First-principles data

With r2SCAN, we obtain for Li$_3$Pr$_2$Mg$_5$Bi$_6$ [No. 160] (remark: 4f levels left out) a computed E$_{gap}$ of 0.00 eV.